Relaxed structures from a DFT study of Cr at the coincidence interface of Mo(110) with Ti-terminated TiN(111)

They can include metastable forms and reference structures, such as a clean host or a free molecule. Learned potentials proposed many of the starting structures, and made any amorphous part.

A periodic cell (CrMo83N39Ti52, net moment 0.2 μB), relaxed in r2SCAN with the first 40 atoms held:
175
Lattice="7.2762 2.5725 0 -1.819 12.8626 0 1.4082 1.3979 23.1221" pbc="T T T"
N 3.259 3.461 18.85
N 6.189 3.461 18.849
N 0.016 13.747 18.849
N 1.681 6.017 18.855
N 4.643 6.024 18.851
N 7.595 6.029 18.851
N 3.031 8.578 18.867
N 5.992 8.583 18.862
N 7.358 11.148 18.868
N 1.496 11.155 18.86
N 4.421 11.15 18.865
N 2.935 13.741 18.851
N 5.852 13.734 18.855
Ti 1.846 2.611 20.042
Ti 4.768 2.605 20.049
Ti 3.209 5.189 20.025
Ti 6.176 5.189 20.032
Ti 1.546 7.737 20.031
Ti 4.521 7.745 20.024
Ti 7.502 7.755 20.022
Ti 2.92 10.304 20.05
Ti 5.861 10.306 20.041
Ti -0.001 10.304 20.053
Ti 1.472 12.885 20.053
Ti 4.369 12.88 20.054
Ti 5.852 15.462 20.052
Mo 3.229 3.897 22.427
Mo 5.931 3.897 22.409
Mo 2.426 6.517 22.389
Mo 5.132 6.501 22.402
Mo 7.82 6.482 22.423
Mo 1.534 9.121 22.399
Mo 4.26 9.118 22.399
Mo 6.982 9.105 22.392
Mo 0.562 11.66 22.371
Mo 3.323 11.675 22.378
Mo 6.073 11.687 22.39
Mo -0.437 14.193 22.389
Mo 2.311 14.204 22.375
Mo 5.072 14.217 22.37
Mo 0.954 1.243 1.498
Mo 0.056 3.823 1.528
Mo 2.775 3.821 1.521
Mo 5.5 3.818 1.509
Mo 1.894 6.395 1.513
Mo 4.614 6.396 1.524
Mo 0.98 8.974 1.475
Mo 3.714 8.972 1.484
Mo 6.445 8.969 1.496
Mo 0.051 11.542 1.471
Mo 2.785 11.546 1.468
Mo 5.521 11.548 1.47
Mo 1.865 14.106 1.487
Mo 4.595 14.11 1.477
Mo 1.879 2.535 3.729
Mo 4.604 2.536 3.723
Mo 0.966 5.113 3.732
Mo 3.699 5.11 3.733
Mo 6.428 5.108 3.733
Mo 0.059 7.686 3.715
Mo 2.787 7.686 3.72
Mo 5.513 7.686 3.727
Mo -0.848 10.254 3.702
Mo 1.883 10.254 3.706
Mo 4.61 10.256 3.711
Mo 0.967 12.825 3.712
Mo 3.698 12.826 3.705
Mo 5.511 15.399 3.717
Mo 0.97 8.971 5.941
Mo 0.063 11.539 5.944
Mo 2.797 11.537 5.949
Mo 4.614 14.111 5.95
Mo 0.974 1.251 5.962
Mo 0.055 3.829 5.966
Mo 2.787 3.827 5.967
Mo 5.518 3.825 5.967
Mo 1.879 6.404 5.955
Mo 4.605 6.403 5.96
Mo 3.709 8.984 5.962
Mo 6.418 8.979 5.959
Mo 5.506 11.532 5.955
Mo 1.888 14.112 5.958
Mo 0.024 7.689 8.144
Mo -0.841 10.245 8.147
Mo 1.912 10.256 8.136
Cr 4.605 10.261 8.115
Mo 1.887 2.537 8.197
Mo 4.62 2.538 8.192
Mo 0.953 5.116 8.185
Mo 3.692 5.111 8.193
Mo 6.427 5.109 8.196
Mo 2.778 7.702 8.161
Mo 5.489 7.711 8.175
Mo 0.988 12.829 8.171
Mo 3.725 12.81 8.159
Mo 5.532 15.402 8.184
Mo 5.503 11.542 10.346
Mo 2.842 11.561 10.336
Mo 1.026 1.268 10.408
Mo 2.769 3.816 10.406
Mo 5.536 3.829 10.409
Mo 1.807 6.367 10.38
Mo 4.54 6.367 10.384
Mo 7.285 6.379 10.395
Mo 6.345 8.95 10.365
Mo 0.927 8.966 10.385
Mo 3.647 8.964 10.37
Mo 0.139 11.575 10.361
Mo 1.965 14.139 10.395
Mo 4.702 14.146 10.378
Ti 1.81 2.598 12.724
Ti 4.706 2.592 12.724
Ti 0.348 5.178 12.729
Ti 3.276 5.178 12.726
Ti 6.186 5.175 12.724
Ti 4.676 7.75 12.733
Ti 3.016 10.295 12.749
Ti 6.005 10.308 12.748
Ti 1.421 12.873 12.729
Ti 4.357 12.867 12.735
Ti 5.786 15.45 12.726
Ti 1.709 7.744 12.751
Ti 0.039 10.292 12.751
N 3.257 1.736 13.927
N 1.776 4.328 13.914
N 4.698 4.321 13.919
N 7.615 4.314 13.924
N 0.227 6.903 13.907
N 3.182 6.906 13.908
N 6.122 6.905 13.908
N 1.574 9.462 13.924
N 4.539 9.469 13.912
N 0.009 12.019 13.929
N 2.944 12.021 13.924
N 5.891 12.026 13.925
N 4.358 14.592 13.928
Ti 3.224 3.463 15.126
Ti 6.149 3.458 15.124
Ti 1.702 6.044 15.129
Ti 4.64 6.043 15.127
Ti 7.572 6.04 15.126
Ti 0.138 8.604 15.135
Ti 3.09 8.611 15.134
Ti 6.036 8.616 15.129
Ti 1.514 11.168 15.128
Ti 4.462 11.173 15.13
Ti -0.019 13.742 15.123
Ti 2.911 13.739 15.122
Ti 5.847 13.739 15.125
N 1.792 2.598 16.383
N 4.72 2.596 16.386
N 3.199 5.17 16.38
N 6.136 5.17 16.38
N 1.63 7.74 16.388
N 4.582 7.741 16.383
N 7.53 7.742 16.38
N 0.066 10.311 16.396
N 3.008 10.312 16.395
N 5.955 10.312 16.392
N 1.477 12.883 16.392
N 4.407 12.883 16.395
N 5.827 15.457 16.389
Ti 1.748 4.311 17.646
Ti 3.122 6.874 17.64
Ti 6.075 6.879 17.641
Ti 1.563 9.437 17.647
Ti 4.503 9.437 17.644
Ti 7.448 9.44 17.642
Ti 2.974 12.015 17.65
Ti 5.904 12.012 17.649
Ti 4.693 4.313 17.65
Ti 7.632 4.314 17.653
Ti 0.048 12.02 17.652
Ti 1.47 14.602 17.654
Ti 4.398 14.598 17.653

A periodic cell (CrMo83N39Ti52, net moment 0.1 μB), relaxed in r2SCAN with the first 40 atoms held:
175
Lattice="7.2762 2.5725 0 -1.819 12.8626 0 1.4082 1.3979 23.1221" pbc="T T T"
N 3.259 3.461 18.85
N 6.189 3.461 18.849
N 0.016 13.747 18.849
N 1.681 6.017 18.855
N 4.643 6.024 18.851
N 7.595 6.029 18.851
N 3.031 8.578 18.867
N 5.992 8.583 18.862
N 7.358 11.148 18.868
N 1.496 11.155 18.86
N 4.421 11.15 18.865
N 2.935 13.741 18.851
N 5.852 13.734 18.855
Ti 1.846 2.611 20.042
Ti 4.768 2.605 20.049
Ti 3.209 5.189 20.025
Ti 6.176 5.189 20.032
Ti 1.546 7.737 20.031
Ti 4.521 7.745 20.024
Ti 7.502 7.755 20.022
Ti 2.92 10.304 20.05
Ti 5.861 10.306 20.041
Ti -0.001 10.304 20.053
Ti 1.472 12.885 20.053
Ti 4.369 12.88 20.054
Ti 5.852 15.462 20.052
Mo 3.229 3.897 22.427
Mo 5.931 3.897 22.409
Mo 2.426 6.517 22.389
Mo 5.132 6.501 22.402
Mo 7.82 6.482 22.423
Mo 1.534 9.121 22.399
Mo 4.26 9.118 22.399
Mo 6.982 9.105 22.392
Mo 0.562 11.66 22.371
Mo 3.323 11.675 22.378
Mo 6.073 11.687 22.39
Mo -0.437 14.193 22.389
Mo 2.311 14.204 22.375
Mo 5.072 14.217 22.37
Mo 0.953 1.243 1.498
Mo 0.054 3.823 1.528
Mo 2.774 3.821 1.521
Mo 5.5 3.818 1.509
Mo 1.893 6.395 1.512
Mo 4.613 6.396 1.525
Mo 0.979 8.974 1.476
Mo 3.712 8.972 1.484
Mo 6.443 8.969 1.497
Mo 0.05 11.542 1.47
Mo 2.784 11.546 1.468
Mo 5.52 11.548 1.47
Mo 1.864 14.106 1.487
Mo 4.594 14.11 1.477
Mo 1.878 2.535 3.729
Mo 4.603 2.535 3.723
Mo 0.966 5.112 3.73
Mo 3.697 5.109 3.733
Mo 6.427 5.108 3.733
Mo 0.058 7.686 3.714
Mo 2.783 7.687 3.721
Mo 5.51 7.687 3.727
Mo -0.848 10.254 3.704
Mo 1.88 10.256 3.707
Mo 4.606 10.258 3.71
Mo 0.965 12.826 3.711
Mo 3.695 12.826 3.704
Mo 5.512 15.397 3.719
Mo 6.425 8.976 5.95
Mo 5.512 11.545 5.939
Mo 0.973 1.249 5.964
Mo 0.054 3.826 5.964
Mo 2.784 3.825 5.967
Mo 5.516 3.824 5.966
Mo 1.875 6.403 5.955
Mo 4.6 6.401 5.962
Mo 0.976 8.985 5.958
Mo 3.687 8.98 5.954
Mo 0.068 11.537 5.954
Mo 2.775 11.533 5.957
Mo 1.884 14.11 5.956
Mo 4.611 14.11 5.95
Mo 0.051 7.702 8.147
Mo -0.813 10.257 8.146
Cr 1.883 10.262 8.118
Mo 4.577 10.262 8.135
Mo 1.883 2.533 8.196
Mo 4.616 2.535 8.191
Mo 0.954 5.113 8.187
Mo 3.688 5.108 8.192
Mo 6.424 5.106 8.197
Mo 2.756 7.714 8.163
Mo 5.493 7.691 8.176
Mo 0.991 12.812 8.168
Mo 3.704 12.819 8.158
Mo 5.531 15.398 8.182
Mo 0.143 11.567 10.345
Mo 2.811 11.56 10.329
Mo 1.025 1.265 10.404
Mo 2.768 3.814 10.406
Mo 5.534 3.826 10.409
Mo 1.803 6.363 10.378
Mo 4.535 6.368 10.384
Mo 7.284 6.374 10.398
Mo 6.356 8.944 10.381
Mo 0.927 8.98 10.367
Mo 3.622 8.961 10.371
Mo 5.5 11.555 10.368
Mo 1.959 14.138 10.395
Mo 4.695 14.144 10.379
Ti 1.81 2.596 12.724
Ti 4.706 2.592 12.725
Ti 0.349 5.177 12.73
Ti 3.276 5.178 12.725
Ti 6.186 5.174 12.724
Ti 1.71 7.746 12.744
Ti 4.678 7.748 12.737
Ti 0.04 10.291 12.746
Ti 3.022 10.3 12.747
Ti 1.424 12.871 12.726
Ti 4.359 12.867 12.74
Ti 5.786 15.449 12.725
Ti 6.009 10.306 12.756
N 3.257 1.734 13.926
N 1.777 4.327 13.915
N 4.698 4.321 13.919
N 7.616 4.314 13.924
N 0.23 6.902 13.909
N 3.182 6.906 13.906
N 6.123 6.904 13.909
N 1.576 9.463 13.919
N 4.541 9.47 13.913
N 0.01 12.019 13.926
N 2.946 12.022 13.925
N 5.895 12.027 13.928
N 4.359 14.593 13.928
Ti 3.224 3.462 15.126
Ti 6.15 3.457 15.124
Ti 1.703 6.044 15.129
Ti 4.64 6.043 15.127
Ti 7.572 6.039 15.126
Ti 0.141 8.605 15.136
Ti 3.09 8.612 15.132
Ti 6.037 8.615 15.131
Ti 1.515 11.168 15.127
Ti 4.464 11.172 15.131
Ti -0.019 13.741 15.122
Ti 2.912 13.739 15.123
Ti 5.848 13.739 15.125
N 1.793 2.597 16.383
N 4.72 2.596 16.386
N 3.199 5.169 16.38
N 6.137 5.17 16.38
N 1.632 7.741 16.388
N 4.582 7.741 16.383
N 7.531 7.741 16.381
N 0.067 10.311 16.396
N 3.009 10.312 16.394
N 5.957 10.313 16.393
N 1.478 12.883 16.392
N 4.408 12.883 16.395
N 5.827 15.457 16.389
Ti 1.749 4.311 17.646
Ti 3.123 6.874 17.64
Ti 6.075 6.879 17.642
Ti 1.563 9.437 17.647
Ti 4.503 9.437 17.644
Ti 7.449 9.44 17.642
Ti 5.904 12.012 17.649
Ti 4.694 4.313 17.65
Ti 7.632 4.314 17.653
Ti 0.048 12.02 17.651
Ti 2.974 12.015 17.65
Ti 1.47 14.602 17.654
Ti 4.398 14.598 17.653

A periodic cell (CrMo83N39Ti52, net moment 1.2 μB), relaxed in r2SCAN with the first 40 atoms held:
175
Lattice="7.2762 2.5725 0 -1.819 12.8626 0 1.4082 1.3979 23.1221" pbc="T T T"
N 3.259 3.461 18.85
N 6.189 3.461 18.849
N 0.016 13.747 18.849
N 1.681 6.017 18.855
N 4.643 6.024 18.851
N 7.595 6.029 18.851
N 3.031 8.578 18.867
N 5.992 8.583 18.862
N 7.358 11.148 18.868
N 1.496 11.155 18.86
N 4.421 11.15 18.865
N 2.935 13.741 18.851
N 5.852 13.734 18.855
Ti 1.846 2.611 20.042
Ti 4.768 2.605 20.049
Ti 3.209 5.189 20.025
Ti 6.176 5.189 20.032
Ti 1.546 7.737 20.031
Ti 4.521 7.745 20.024
Ti 7.502 7.755 20.022
Ti 2.92 10.304 20.05
Ti 5.861 10.306 20.041
Ti -0.001 10.304 20.053
Ti 1.472 12.885 20.053
Ti 4.369 12.88 20.054
Ti 5.852 15.462 20.052
Mo 3.229 3.897 22.427
Mo 5.931 3.897 22.409
Mo 2.426 6.517 22.389
Mo 5.132 6.501 22.402
Mo 7.82 6.482 22.423
Mo 1.534 9.121 22.399
Mo 4.26 9.118 22.399
Mo 6.982 9.105 22.392
Mo 0.562 11.66 22.371
Mo 3.323 11.675 22.378
Mo 6.073 11.687 22.39
Mo -0.437 14.193 22.389
Mo 2.311 14.204 22.375
Mo 5.072 14.217 22.37
Mo 0.954 1.243 1.498
Mo 0.056 3.823 1.526
Mo 2.776 3.821 1.521
Mo 5.501 3.819 1.507
Mo 1.895 6.395 1.511
Mo 4.615 6.395 1.525
Mo 0.98 8.974 1.476
Mo 3.714 8.972 1.483
Mo 6.445 8.969 1.496
Mo 0.052 11.543 1.469
Mo 2.785 11.546 1.468
Mo 5.52 11.548 1.469
Mo 1.865 14.107 1.486
Mo 4.595 14.111 1.476
Mo 1.88 2.536 3.728
Mo 4.605 2.535 3.724
Mo 0.968 5.111 3.73
Mo 3.7 5.109 3.732
Mo 6.43 5.107 3.733
Mo 0.06 7.684 3.712
Mo 2.786 7.685 3.72
Mo 5.514 7.684 3.724
Mo -0.849 10.256 3.705
Mo 1.882 10.256 3.705
Mo 4.61 10.256 3.708
Mo 0.965 12.828 3.71
Mo 3.697 12.829 3.704
Mo 5.512 15.4 3.716
Mo 0.968 8.973 5.941
Mo 3.7 8.972 5.947
Mo 0.062 11.544 5.947
Mo 2.788 11.547 5.941
Mo 5.515 11.545 5.937
Mo 0.977 1.248 5.968
Mo 0.057 3.825 5.964
Mo 2.787 3.824 5.968
Mo 5.519 3.824 5.969
Mo 1.879 6.399 5.956
Mo 4.605 6.398 5.961
Mo 6.426 8.973 5.954
Mo 1.885 14.115 5.956
Mo 4.613 14.115 5.954
Mo 1.887 2.535 8.198
Mo 4.622 2.538 8.197
Mo 0.956 5.107 8.191
Mo 3.692 5.106 8.197
Mo 6.428 5.105 8.2
Mo 0.042 7.688 8.153
Mo 2.768 7.687 8.169
Mo 5.499 7.685 8.181
Mo -0.832 10.259 8.162
Mo 1.889 10.262 8.15
Mo 4.588 10.27 8.16
Mo 1.002 12.827 8.19
Mo 3.72 12.841 8.16
Mo 5.538 15.406 8.192
Cr 2.805 11.588 10.318
Mo 1.027 1.26 10.411
Mo 2.772 3.809 10.409
Mo 5.538 3.826 10.415
Mo 1.808 6.359 10.383
Mo 4.545 6.361 10.391
Mo 7.29 6.371 10.402
Mo 6.363 8.945 10.389
Mo 0.938 8.989 10.393
Mo 3.643 8.951 10.39
Mo 0.143 11.577 10.378
Mo 5.493 11.553 10.381
Mo 1.963 14.139 10.397
Mo 4.69 14.133 10.387
Ti 1.809 2.596 12.727
Ti 4.705 2.591 12.726
Ti 0.346 5.177 12.733
Ti 3.274 5.176 12.728
Ti 6.185 5.173 12.727
Ti 4.673 7.749 12.742
Ti 3.018 10.303 12.717
Ti 1.418 12.873 12.718
Ti 4.363 12.872 12.743
Ti 5.787 15.452 12.732
Ti 1.706 7.744 12.751
Ti 0.036 10.29 12.762
Ti 6.002 10.305 12.761
N 3.257 1.734 13.927
N 1.776 4.327 13.917
N 4.697 4.32 13.922
N 7.615 4.314 13.928
N 0.227 6.901 13.914
N 3.18 6.906 13.909
N 6.121 6.904 13.913
N 1.58 9.465 13.918
N 4.532 9.472 13.913
N 0.01 12.02 13.931
N 2.943 12.022 13.909
N 5.892 12.027 13.934
N 4.359 14.592 13.931
Ti 3.224 3.461 15.127
Ti 6.148 3.456 15.126
Ti 1.703 6.045 15.131
Ti 4.639 6.043 15.129
Ti 7.571 6.039 15.129
Ti 0.139 8.605 15.138
Ti 3.088 8.614 15.13
Ti 6.037 8.615 15.134
Ti 1.518 11.17 15.123
Ti 4.46 11.172 15.128
Ti -0.018 13.742 15.123
Ti 2.91 13.737 15.119
Ti 5.848 13.739 15.131
N 1.792 2.597 16.384
N 4.72 2.596 16.387
N 3.199 5.169 16.381
N 6.136 5.17 16.382
N 1.631 7.742 16.389
N 4.581 7.742 16.384
N 7.53 7.742 16.382
N 0.068 10.312 16.396
N 3.008 10.313 16.393
N 5.955 10.313 16.392
N 1.478 12.883 16.392
N 4.406 12.883 16.394
N 5.827 15.457 16.391
Ti 1.748 4.311 17.647
Ti 3.122 6.874 17.641
Ti 6.074 6.879 17.643
Ti 1.563 9.438 17.647
Ti 4.502 9.437 17.644
Ti 7.449 9.44 17.643
Ti 2.974 12.016 17.649
Ti 5.904 12.012 17.65
Ti 4.693 4.314 17.651
Ti 7.632 4.314 17.654
Ti 0.048 12.02 17.652
Ti 1.47 14.602 17.654
Ti 4.397 14.597 17.654

A periodic cell (CrMo83N39Ti52, net moment 1.2 μB), relaxed in r2SCAN with the first 40 atoms held:
175
Lattice="7.2762 2.5725 0 -1.819 12.8626 0 1.4082 1.3979 23.1221" pbc="T T T"
N 3.259 3.461 18.85
N 6.189 3.461 18.849
N 0.016 13.747 18.849
N 1.681 6.017 18.855
N 4.643 6.024 18.851
N 7.595 6.029 18.851
N 3.031 8.578 18.867
N 5.992 8.583 18.862
N 7.358 11.148 18.868
N 1.496 11.155 18.86
N 4.421 11.15 18.865
N 2.935 13.741 18.851
N 5.852 13.734 18.855
Ti 1.846 2.611 20.042
Ti 4.768 2.605 20.049
Ti 3.209 5.189 20.025
Ti 6.176 5.189 20.032
Ti 1.546 7.737 20.031
Ti 4.521 7.745 20.024
Ti 7.502 7.755 20.022
Ti 2.92 10.304 20.05
Ti 5.861 10.306 20.041
Ti -0.001 10.304 20.053
Ti 1.472 12.885 20.053
Ti 4.369 12.88 20.054
Ti 5.852 15.462 20.052
Mo 3.229 3.897 22.427
Mo 5.931 3.897 22.409
Mo 2.426 6.517 22.389
Mo 5.132 6.501 22.402
Mo 7.82 6.482 22.423
Mo 1.534 9.121 22.399
Mo 4.26 9.118 22.399
Mo 6.982 9.105 22.392
Mo 0.562 11.66 22.371
Mo 3.323 11.675 22.378
Mo 6.073 11.687 22.39
Mo -0.437 14.193 22.389
Mo 2.311 14.204 22.375
Mo 5.072 14.217 22.37
Mo 0.948 1.242 1.497
Mo 0.05 3.821 1.528
Mo 2.769 3.82 1.519
Mo 5.494 3.817 1.508
Mo 1.888 6.394 1.513
Mo 4.608 6.395 1.523
Mo 0.974 8.974 1.475
Mo 3.708 8.971 1.484
Mo 6.439 8.968 1.495
Mo 0.045 11.541 1.469
Mo 2.779 11.546 1.467
Mo 5.514 11.547 1.471
Mo 1.859 14.106 1.486
Mo 4.59 14.11 1.474
Mo 1.869 2.533 3.729
Mo 4.594 2.535 3.721
Mo 0.958 5.11 3.73
Mo 3.689 5.107 3.733
Mo 6.418 5.108 3.73
Mo 0.048 7.684 3.715
Mo 2.775 7.684 3.719
Mo 5.503 7.684 3.726
Mo -0.86 10.255 3.703
Mo 1.871 10.255 3.704
Mo 4.599 10.255 3.707
Mo 0.954 12.828 3.709
Mo 3.684 12.827 3.707
Mo 5.5 15.399 3.715
Mo 0.953 8.972 5.943
Mo 0.044 11.545 5.944
Mo 2.77 11.543 5.938
Mo 5.497 11.545 5.939
Mo 0.957 1.251 5.961
Mo 0.041 3.823 5.966
Mo 2.772 3.823 5.968
Mo 5.504 3.819 5.971
Mo 1.862 6.397 5.957
Mo 4.588 6.396 5.961
Mo 3.68 8.972 5.95
Mo 6.411 8.97 5.952
Mo 1.868 14.112 5.959
Mo 4.595 14.114 5.951
Mo 4.575 10.259 8.147
Mo 1.868 2.533 8.2
Mo 4.604 2.54 8.197
Mo 0.937 5.106 8.192
Mo 3.672 5.103 8.197
Mo 6.409 5.104 8.198
Mo 0.022 7.687 8.158
Mo 2.747 7.687 8.171
Mo 5.478 7.681 8.182
Mo -0.858 10.261 8.155
Mo 1.845 10.271 8.162
Mo 0.968 12.84 8.167
Mo 3.693 12.832 8.171
Mo 5.525 15.396 8.197
Cr 0.069 11.595 10.319
Mo 1.006 1.262 10.404
Mo 2.754 3.811 10.412
Mo 5.519 3.819 10.412
Mo 1.788 6.356 10.386
Mo 4.523 6.361 10.392
Mo 7.271 6.368 10.402
Mo 6.335 8.936 10.386
Mo 0.895 8.967 10.392
Mo 3.614 8.955 10.396
Mo 2.764 11.564 10.371
Mo 5.481 11.574 10.378
Mo 1.924 14.12 10.4
Mo 4.672 14.146 10.388
Ti 1.808 2.592 12.724
Ti 4.706 2.59 12.728
Ti 0.352 5.174 12.732
Ti 3.277 5.174 12.728
Ti 6.185 5.17 12.726
Ti 4.683 7.745 12.742
Ti 0.06 10.298 12.716
Ti 1.436 12.873 12.736
Ti 5.787 15.447 12.716
Ti 1.718 7.744 12.751
Ti 3.042 10.293 12.768
Ti 6.02 10.307 12.756
Ti 4.368 12.865 12.75
N 3.262 1.731 13.928
N 1.779 4.324 13.918
N 4.7 4.317 13.923
N 7.618 4.31 13.924
N 0.236 6.901 13.912
N 3.187 6.903 13.911
N 6.127 6.901 13.914
N 1.583 9.464 13.921
N 4.553 9.466 13.921
N 0.016 12.018 13.91
N 2.955 12.023 13.934
N 5.911 12.031 13.92
N 4.364 14.592 13.929
Ti 3.226 3.458 15.126
Ti 6.154 3.455 15.124
Ti 1.707 6.042 15.132
Ti 4.643 6.04 15.13
Ti 7.576 6.035 15.128
Ti 0.146 8.608 15.132
Ti 3.097 8.61 15.138
Ti 6.042 8.615 15.134
Ti 1.521 11.168 15.126
Ti 4.472 11.173 15.136
Ti -0.015 13.739 15.119
Ti 2.918 13.738 15.128
Ti 5.859 13.74 15.119
N 1.795 2.596 16.384
N 4.723 2.595 16.387
N 3.201 5.168 16.381
N 6.139 5.168 16.382
N 1.634 7.74 16.389
N 4.585 7.74 16.386
N 7.534 7.739 16.382
N 0.071 10.312 16.394
N 3.013 10.312 16.395
N 5.962 10.313 16.393
N 1.48 12.883 16.392
N 4.413 12.884 16.395
N 5.83 15.456 16.389
Ti 1.749 4.311 17.648
Ti 3.124 6.873 17.642
Ti 6.076 6.879 17.643
Ti 1.565 9.438 17.646
Ti 4.505 9.437 17.646
Ti 7.45 9.441 17.643
Ti 5.906 12.013 17.649
Ti 4.694 4.313 17.651
Ti 7.634 4.313 17.653
Ti 0.049 12.02 17.651
Ti 2.976 12.015 17.651
Ti 1.47 14.602 17.655
Ti 4.4 14.597 17.653

A periodic cell (CrMo83N39Ti52), relaxed in r2SCAN with the first 40 atoms held:
175
Lattice="7.2762 2.5725 0 -1.819 12.8626 0 1.4082 1.3979 23.1221" pbc="T T T"
N 3.259 3.461 18.85
N 6.189 3.461 18.849
N 0.016 13.747 18.849
N 1.681 6.017 18.855
N 4.643 6.024 18.851
N 7.595 6.029 18.851
N 3.031 8.578 18.867
N 5.992 8.583 18.862
N 7.358 11.148 18.868
N 1.496 11.155 18.86
N 4.421 11.15 18.865
N 2.935 13.741 18.851
N 5.852 13.734 18.855
Ti 1.846 2.611 20.042
Ti 4.768 2.605 20.049
Ti 3.209 5.189 20.025
Ti 6.176 5.189 20.032
Ti 1.546 7.737 20.031
Ti 4.521 7.745 20.024
Ti 7.502 7.755 20.022
Ti 2.92 10.304 20.05
Ti 5.861 10.306 20.041
Ti -0.001 10.304 20.053
Ti 1.472 12.885 20.053
Ti 4.369 12.88 20.054
Ti 5.852 15.462 20.052
Mo 3.229 3.897 22.427
Mo 5.931 3.897 22.409
Mo 2.426 6.517 22.389
Mo 5.132 6.501 22.402
Mo 7.82 6.482 22.423
Mo 1.534 9.121 22.399
Mo 4.26 9.118 22.399
Mo 6.982 9.105 22.392
Mo 0.562 11.66 22.371
Mo 3.323 11.675 22.378
Mo 6.073 11.687 22.39
Mo -0.437 14.193 22.389
Mo 2.311 14.204 22.375
Mo 5.072 14.217 22.37
Mo 0.953 1.243 1.498
Mo 0.055 3.822 1.528
Mo 2.775 3.82 1.521
Mo 5.5 3.818 1.509
Mo 1.893 6.395 1.512
Mo 4.613 6.395 1.525
Mo 0.978 8.975 1.475
Mo 3.712 8.972 1.485
Mo 6.443 8.969 1.496
Mo 0.05 11.542 1.47
Mo 2.784 11.546 1.468
Mo 5.519 11.548 1.47
Mo 1.864 14.106 1.488
Mo 4.594 14.11 1.476
Mo 1.877 2.533 3.729
Mo 4.604 2.533 3.725
Mo 0.966 5.11 3.73
Mo 3.697 5.108 3.733
Mo 6.427 5.107 3.732
Mo 0.056 7.687 3.715
Mo 2.781 7.687 3.721
Mo 5.512 7.685 3.725
Mo -0.851 10.255 3.705
Mo 1.877 10.257 3.706
Mo 4.607 10.258 3.708
Mo 0.962 12.826 3.71
Mo 3.696 12.826 3.706
Mo 5.51 15.397 3.718
Mo 3.696 8.976 5.945
Mo 6.425 8.975 5.95
Mo 2.783 11.545 5.941
Mo 0.971 1.246 5.963
Mo 0.054 3.825 5.964
Mo 2.783 3.823 5.967
Mo 5.516 3.821 5.968
Mo 1.873 6.4 5.957
Mo 4.602 6.398 5.959
Mo 0.955 8.981 5.95
Mo 0.048 11.531 5.963
Mo 5.52 11.56 5.957
Mo 1.883 14.108 5.957
Mo 4.619 14.107 5.96
Mo 0.033 7.716 8.147
Cr -0.841 10.262 8.134
Mo 1.858 10.262 8.137
Mo 4.608 10.274 8.137
Mo 1.881 2.531 8.195
Mo 4.618 2.53 8.19
Mo 0.952 5.109 8.186
Mo 3.687 5.105 8.193
Mo 6.423 5.102 8.196
Mo 2.764 7.693 8.161
Mo 5.496 7.688 8.177
Mo 0.972 12.82 8.168
Mo 3.735 12.831 8.159
Mo 5.536 15.38 8.179
Mo 0.117 11.569 10.336
Mo 5.505 11.573 10.345
Mo 1.022 1.264 10.404
Mo 2.768 3.812 10.406
Mo 5.536 3.823 10.406
Mo 1.803 6.363 10.377
Mo 4.538 6.363 10.386
Mo 7.286 6.372 10.397
Mo 6.355 8.941 10.379
Mo 0.91 8.977 10.368
Mo 3.636 8.958 10.388
Mo 2.816 11.573 10.352
Mo 1.956 14.136 10.395
Mo 4.704 14.14 10.366
Ti 1.81 2.597 12.725
Ti 4.707 2.592 12.724
Ti 0.349 5.177 12.729
Ti 3.276 5.177 12.725
Ti 6.186 5.173 12.723
Ti 1.71 7.743 12.748
Ti 4.678 7.748 12.739
Ti 0.042 10.296 12.743
Ti 6.007 10.308 12.748
Ti 1.425 12.874 12.731
Ti 4.358 12.867 12.736
Ti 5.788 15.449 12.723
Ti 3.024 10.296 12.756
N 3.258 1.735 13.927
N 1.777 4.327 13.915
N 4.699 4.321 13.919
N 7.616 4.313 13.923
N 0.228 6.903 13.908
N 3.183 6.905 13.907
N 6.124 6.904 13.91
N 1.575 9.462 13.92
N 4.542 9.469 13.915
N 0.011 12.019 13.926
N 2.948 12.022 13.927
N 5.894 12.028 13.923
N 4.36 14.593 13.926
Ti 3.224 3.462 15.125
Ti 6.15 3.457 15.123
Ti 1.704 6.044 15.129
Ti 4.64 6.042 15.127
Ti 7.572 6.039 15.126
Ti 0.14 8.605 15.133
Ti 3.091 8.611 15.134
Ti 6.038 8.616 15.131
Ti 1.516 11.168 15.128
Ti 4.465 11.172 15.132
Ti -0.018 13.742 15.123
Ti 2.913 13.739 15.123
Ti 5.849 13.739 15.123
N 1.793 2.597 16.383
N 4.721 2.596 16.386
N 3.199 5.17 16.38
N 6.137 5.17 16.38
N 1.631 7.741 16.388
N 4.583 7.741 16.384
N 7.531 7.741 16.381
N 0.067 10.311 16.395
N 3.009 10.312 16.395
N 5.957 10.313 16.392
N 1.478 12.883 16.392
N 4.408 12.883 16.395
N 5.828 15.457 16.389
Ti 1.748 4.311 17.646
Ti 4.694 4.313 17.65
Ti 3.122 6.874 17.64
Ti 6.075 6.879 17.642
Ti 1.563 9.437 17.647
Ti 4.503 9.437 17.645
Ti 7.449 9.441 17.642
Ti 5.905 12.012 17.649
Ti 7.633 4.314 17.653
Ti 0.048 12.02 17.651
Ti 2.975 12.016 17.65
Ti 1.47 14.602 17.654
Ti 4.398 14.598 17.653
